First-principles data

According to HSE, the Y_Hf–Y_Hf center in m-hafnium oxide (charge -1, spin 1/2, about C1 symmetry, nucleus: Y with 7 O at 2.17 to 2.31 Å, part of the defect, 2.26 Å from the atom with the most spin) (remark: a lower, rearranged state exists) has a net spin on the atom (in its Voronoi cell) of -0.004 electrons, a net s spin on the atom (in its PAW sphere) of -0.001 electrons, a net p spin on the atom (in its PAW sphere) of -0.003 electrons, a net d spin on the atom (in its PAW sphere) of -0.007 electrons and a net f spin on the atom (in its PAW sphere) of 0.001 electrons.

According to DD-PBE0 on HSE06 geometries, the Si_C–F_i center in 4H-silicon carbide (4H polytype, charge 0, spin 1/2, on the hexagonal site of C, about Cs symmetry, nucleus: Si with 3 C at 1.87 to 1.88 Å and 1 Si at 2.18 Å, 2.18 Å from the atom with the most spin, mean of 2 alike) (remark: this charge is never the stable one) has a net spin on the atom (in its Voronoi cell) of 0.018 electrons.